Calculated properties

r²SCAN predicts that Ca3RhP2 (Pnma) has a volume of 22 Å³ per atom. r²SCAN gives AuCu3Ca4 (Pmm2) a volume of 24 Å³ per atom. r²SCAN predicts that Ga2Pt2Mn (Pmmn) has a volume of 16 Å³ per atom. r²SCAN predicts that Cu7Ag (Cmmm) has a volume of 12 Å³ per atom. r²SCAN predicts that Al3Ru2La2 (C2/m) has a volume of 21 Å³ per atom. r²SCAN+U+rVV10 predicts that VKCs2Br6 (Fm-3m) has a volume of 35 Å³ per atom. r²SCAN+rVV10 predicts that C8H5KO4 (Pca21) has a volume of 11 Å³ per atom. r²SCAN+U+rVV10 gives Mn2HgCs3Cl9 (R-3m) a volume of 28 Å³ per atom.